Calculated properties

Crystal, Space group, System, Theory, Result
TmInTe2, R-3m, -, MACE-MPA-0 (machine-learned potential), formation energy -1.0 eV per atom
Ta4Pt5Pd, P4/mmm, under uniaxial strain of +1.5% in the [100] direction, HSE06, "density of states within about 0.2 eV of the Fermi level 0.524 states/eV per atom; uniaxial stress, positive in tension 5.521 GPa"
Ca3Ag4In2, C2/m, "uniaxial ε_[100] = +2.4%, ε⊥ = 0", SevenNet-l3i5 (machine-learned potential), "energy relative to the unstrained cell 2.730 meV/atom; uniaxial stress, positive in tension 1.417 GPa"
cubic ScPb2TaO6, Fm-3m, -, TPSS, hole mass (harmonic mean over directions) 0.474 m_e